DFT results

TiN (space group Fm-3m), C trapped at a vacancy of N; RPBE on rescaled r2SCAN geometries (remark: not checked against measurements); log10 of the vacancy concentration per host atom required to trap 50% of the C at 100 °C: -85.1; log10 of the vacancy concentration per host atom required to trap 50% of the C at 400 °C: -46.8; log10 of the vacancy concentration per host atom required to trap 50% of the C at 800 °C: -29.1